Within r²SCAN+U, MgCrP₂O₇ (C2, monoclinic) is found to have a computed band-gap energy of 2.22 eV.
RbSc₂Cl₆ (Fd3̄m, cubic) (spin-restricted) was studied in r2SCAN, where its volume equals 31.4 Å3/atom.